DFT results

At the optB88-vdW//rev-vdW-DF2 level, the reaction Ni(Me-amd)2* → Ni(CH3NC(CH3)NCH2)(Me-amd)* + H* on Ni/Si-terminated NiSi(010) (axes b < a < c) (Me-amd: N,N'-dimethylacetamidinate) (remark: this method puts whole depositions too far uphill; the surface itself rearranges) shows a surface reaction energy ΔE, each adsorbate in its own cell of -0.42 eV.

According to RPBE//rev-vdW-DF2, the reaction MoF6* + B* → MoF5* + BF* on Mo(110) precovered with 23.2 B per nm² (1.12 nm² cell) (remark: this method puts whole depositions too far uphill; a ligand has nearly left the adsorbed molecule) has a surface reaction energy ΔE, each adsorbate in its own cell of -1.14 eV.

At the optB88-vdW//rev-vdW-DF2 level, the reaction Zr(C2H5)F3* + H* → ZrF3* + C2H6* on Al-terminated D023-ZrAl3(110) (remark: this method puts whole depositions too far uphill) shows a surface reaction energy ΔE, each adsorbate in its own cell of 0.36 eV.

At the RPBE//rev-vdW-DF2 level, the cleavage of AlI₂* into AlI* and I* on the Al/Cu-terminated (101) surface of θ-phase CuAl₂ (remark: this method puts whole depositions too far uphill) shows a surface reaction energy ΔE, each adsorbate in its own cell of -0.32 eV.

According to rev-vdW-DF2, the surface step Ir(COD)* → Ir(cyclo[CH₂CH₂CHCHCH₂CHCHCH])* + H* on Ir(100) (cod: 1,5-cyclooctadiene) (remark: this method puts whole depositions too far uphill) has a surface reaction energy ΔE, each adsorbate in its own cell of -0.08 eV.

According to rev-vdW-DF2//r²SCAN+rVV10, the ligand transfer F* + GaCl3 → Cl* + GaFCl2, which hands Cl to a top Al atom (originally bonded to 3 O and 3 F) on fluorinated α-phase Al₂O₃(0001) with 15.3 F per square nanometre (1.37 nm² surface cell) (remark: not checked against measurements; a surface atom is also pulled from its site; the product has a lower form) has an energy of the separated products relative to the separated reactants of 2.84 eV and a desorption energy of the gaseous reaction product of 1.28 eV.

At the RPBE//r²SCAN+rVV10 level, the reaction SiH3* → SiH2* + H* (decomposition of an adsorbed fragment; the group's H moves to a surface Ge atom that is two bonds from its site, and its Si atom bonds to a surface Ge atom that is two bonds from its site) at the two atoms of one dimer (Ge-SiH3 and Ge-H) on otherwise clean Ge(001)-2×1, strained by −1.5% in its plane (2.48 nm² cell) (remark: not checked against measurements) shows a ΔE to the best-site product found of 0.01 eV.

According to optB88-vdW//rev-vdW-DF2, the reaction Mo(cyclo[CCHCHCHCH])(Cp)* → Mo(Cp)* + cyclo[CCHCHCHCH]* on Si-terminated Mo5Si3(110) (remark: this method puts whole depositions too far uphill) has a surface reaction energy ΔE, each adsorbate in its own cell of -0.01 eV.

At the optB88-vdW//rev-vdW-DF2 level, the reaction Co(CH3CH(CH2)NC(CH3)NCH(CH3)CH3)* → Co* + CH3CH(CH2)NC(CH3)NCH(CH3)CH3* on Co/Si-terminated CoSi(100) precovered with 15.4 Si per nm² (surface cell area 1.56 nm²) (remark: this method puts whole depositions too far uphill; the surface itself rearranges; the layer rearranges into a higher form than its reference, and a lower one may exist; the layer rearranges into a lower form than its reference; an adsorbed state may be short-lived; the layer is metastable) shows a surface reaction energy ΔE, each adsorbate in its own cell of -0.70 eV.

At the PBE0-D3(BJ) on r²SCAN+rVV10 geometries level, the reaction Hf-O + HF → Hf-F + H-O of one molecule with one Hf-O bond in a-La₂Hf₂O₇ (one scissile bond (2.03 Å, chosen for a low TS), attacked Hf center bound to 6 O, leaving-group O to 1 Hf and 3 La at 87°, 95° and 96° to the scissile bond) (remark: the same calculation in r2SCAN+rVV10 missed its lab check on reaction energies; a learned potential made the glass; other bonds change too; the search is unsure in glasses with a metal; the molecule falls apart with no barrier; the attacked bond doesn't fully break; the energy may include a settling of the glass) shows an energy of the product minus that of the free molecule plus the empty glass of -1.36 eV.

According to RPBE//r²SCAN+rVV10, the etch step O2(g) → 2 O (each on 3 Ti) (O2 breaking its O-O bond) on Ti-terminated TiN(111) slab, bare (0.93 nm² surface cell) (remark: not checked against measurements; its electronic state is in doubt; r2SCAN+rVV10's magnetism here may be an artefact) has an E(product) − E(separated reactants) of -10.17 eV.

At the optB88-vdW//rev-vdW-DF2 level, Al(CH₂CHCH₂)(C₂H₅)* → Al(C₂H₅)* + CH₂CHCH₂* on Al-terminated NiAl(100) (remark: this method puts whole depositions too far uphill) shows a surface reaction energy ΔE, each adsorbate in its own cell of -0.79 eV.